Computed values

Na2RuI6 [R-3]
functional: HSE06 hybrid DFT
magnetic moment per atom: 0.22 μB/atom

ordered Hg0.5Zn0.5Se [P63mc]
functional: Stillinger-Weber (force field)
lowest Γ-point phonon frequency excluding acoustic modes (imaginary reported as negative): 31.10 1/cm